Computed values

[CHGNet 0.3.0 (machine-learned potential)] Co₂OS (Pmmn) (remark: doubtful: it relaxed to a cell whose proportions differ from the given one's by over 8%; without LO-TO splitting): highest optical phonon frequency at Γ = 540 cm⁻¹
[MACE-MPA-0 (machine-learned potential)] intermetallic Cu₄NiSn (C2) (remark: without LO-TO splitting): highest optical phonon frequency at Γ = 232 cm⁻¹
[PBEsol] CaLa₂SiO₆ (R3̄) (remark: without LO-TO splitting): highest optical phonon frequency at Γ = 720 cm⁻¹
[PBEsol] PbH₄O₂Br₂ (C2/m) (remark: without LO-TO splitting): highest optical phonon frequency at Γ = 3448 cm⁻¹
[r2SCAN] CsCl-type uranium monoarsenide (remark: doubtful; without LO-TO splitting): highest optical phonon frequency at Γ = 126 cm⁻¹
[HSE06] NiCu2Al4 (Cmmm) (remark: without LO-TO splitting): highest optical phonon frequency at Γ = 369 cm⁻¹
[vdW-DF] Pb2ZrO4 (I4/mmm) (remark: without LO-TO splitting): highest optical phonon frequency at Γ = 517 cm⁻¹
[PET-OMAD-S+D3(BJ) (machine-learned potential)] LiGaC₄N₄ (P4̄3m) (remark: without LO-TO splitting): highest optical phonon frequency at Γ = 2264 cm⁻¹
[r2SCAN] RuPd₄IrSi₃ (ruthenium palladium iridium silicide) (Amm2) (remark: without LO-TO splitting): highest optical phonon frequency at Γ = 411 cm⁻¹
[MACE-MPA-0 (machine-learned potential)] Nb₂TiGeC₄ (P3m1) (remark: without LO-TO splitting): highest optical phonon frequency at Γ = 551 cm⁻¹
[PBEsol] Ag₂PdO₂ (silver palladium oxide) (Immm), +2% biaxial (010) strain at constant perpendicular cell length (remark: without LO-TO splitting): highest optical phonon frequency at Γ = 466 cm⁻¹
[PBEsol] Ba3ZnS4 (R-3c) (remark: without LO-TO splitting): highest optical phonon frequency at Γ = 343 cm⁻¹
[MACE-MPA-0 (machine-learned potential)] MgSc₂ZrO₆ (magnesium scandium zirconium oxide) (R3) (remark: without LO-TO splitting): highest optical phonon frequency at Γ = 632 cm⁻¹
[HSE06] intermetallic MoPtPdCu (F4̄3m) (remark: without LO-TO splitting): highest optical phonon frequency at Γ = 183 cm⁻¹
[LDA] ZrPo (P63/mmc), +1.5% uniaxial strain along [1-100] (remark: without LO-TO splitting): highest optical phonon frequency at Γ = 174 cm⁻¹
[r2SCAN] V2RuNi3 (P4/mmm) (remark: without LO-TO splitting): highest optical phonon frequency at Γ = 276 cm⁻¹
[r2SCAN] LuIrAl (P-62m), -3.6% biaxial strain in the (0001) plane, other dimensions held (remark: without LO-TO splitting): highest optical phonon frequency at Γ = 383 cm⁻¹
[r2SCAN] intermetallic Zr₄IrZn₃ (Pmmm) (remark: doubtful: it relaxed to a cell whose proportions differ from the given one's by over 8%; without LO-TO splitting): highest optical phonon frequency at Γ = 247 cm⁻¹
[PET-OMat-S (machine-learned potential)] Sc₄CSb₂ (I4/mmm) (remark: without LO-TO splitting): highest optical phonon frequency at Γ = 531 cm⁻¹
[PBEsol] CsLuZnF6 (P312) (remark: without LO-TO splitting): highest optical phonon frequency at Γ = 470 cm⁻¹
[SevenNet-0 (machine-learned potential)] intermetallic CoIrAgCu (Pmm2) (remark: without LO-TO splitting): highest optical phonon frequency at Γ = 221 cm⁻¹
[GFN1-xTB (tight binding)] WRu8 (I4/mmm) (remark: without LO-TO splitting): highest optical phonon frequency at Γ = 201 cm⁻¹
[PET-OMAD-S (machine-learned potential)] intermetallic Au₂AgSn₄ (R3̄m) (remark: without LO-TO splitting): highest optical phonon frequency at Γ = 167 cm⁻¹
[PBEsol] Na₂TiWN₄ (sodium titanium tungsten nitride) (I4̄) (remark: without LO-TO splitting): highest optical phonon frequency at Γ = 980 cm⁻¹